DFT results

compound; space group; theory; result
tetragonal NpLiS2; I41/amd; r²SCAN shifted to the HSE06 gap; "refractive index at 589 nm (across c) 1.98; refractive index at 589 nm (along c) 2.68"
tetragonal SrCs2H2F2; I4/mmm; r²SCAN+rVV10 shifted to the HSE06 gap; "refractive index at 589 nm (across c) 1.62; refractive index at 589 nm (along c) 1.63"
monoclinic C10H10MnN4O10; P21/c; r²SCAN+rVV10 shifted to the HSE06 gap; "refractive index at 589 nm (at 20° from c) 1.48; refractive index at 589 nm (at 41° from a) 1.78; refractive index at 589 nm (along b) 1.87"
YCuS2; P21/c; r²SCAN shifted to the HSE06 gap; "refractive index at 589 nm (nearly perpendicular to the bc plane) 2.96; refractive index at 589 nm (along b) 3.10; refractive index at 589 nm (at 3° from c) 3.12"
RbKPbBr4; I4mm; r²SCAN+rVV10 shifted to the HSE06 gap; "refractive index at 589 nm (across c) 2.04; refractive index at 589 nm (along c) 1.89"
trigonal TaUCsS6; P312; r²SCAN+rVV10 shifted to the HSE06 gap; "refractive index at 589 nm (across c) 3.40; refractive index at 589 nm (along c) 2.77"
Li4Y3AsS8; R-3m; r²SCAN shifted to the HSE06 gap; "refractive index at 589 nm (across c) 2.90; refractive index at 589 nm (along c) 2.68"
monoclinic C4H9B5La2O15; Cc; r²SCAN+rVV10 shifted to the HSE06 gap; "refractive index at 589 nm (at 32° from a) 1.64; refractive index at 589 nm (along b) 1.65; refractive index at 589 nm (at 33° from c) 1.65"